Crystal  Space group  Case  Functional  Result
(001) W2MoSi4Ge2 surface  C2  13.4 Å film  PET-OMat-S (machine-learned potential)  surface energy 1.22 J/m^2
(100) ordered Ge0.5Si0.5O2 surface  P-42_1m  6.5 Å film  PBE  computed energy band gap 2.96 eV